DFT results

We ran MS-PBEl on C17H15AsO4 in P1 (remark: doubtful: it includes the strain energy of another functional's geometry) and found that its ΔHf is -0.15 eV atom⁻¹.

When Pd6Ag2B in Fm-3m is calculated with hybrid DFT (HSE06) (remark: doubtful: it includes the strain energy of another functional's geometry), the ΔHf is -0.28 eV atom⁻¹.